Simulation summary

HZO [#7], (Si_Hf–Sr_Hf) defect complex, polar orthorhombic phase, Hf and Zr in alternate (001) planes, charge -1, spin 1/2, about C1 symmetry, nucleus: Zr with 7 O at 2.05 to 2.27 Å, 2.27 Å from the atom with the most spin
functional: HSE06
remark: this charge is never the stable one
C_Q(⁹¹Zr): -44.3 MHz
asymmetry of the EFG tensor: 0.13
Voronoi atomic spin population ρ: -0.012 electrons
net s-electron spin within the atom's projector augmented-wave sphere: -0.002 electrons
p contribution to the site's PAW-sphere spin magnetisation: -0.001 electrons
d-projected spin magnetization within the atom's PAW sphere: -0.008 electrons